| formula | symmetry | case | method | result |
|---|---|---|---|---|
| Fe3Ni13 | No. 187 | - | optB88-vdW | density of states within about 0.4 eV of the Fermi energy 1.085 states/eV per atom; spin polarization P close to the Fermi level -55.13 %; maximum site-projected spin moment 2.758 μB |
| Ba4Mg3 | No. 139 | Sr incorporated on the Ba sublattice (4-fold site), site fraction 1/20 | GGA-PBEsol | density of states within about 0.4 eV of the Fermi energy 1.026 states/eV per atom |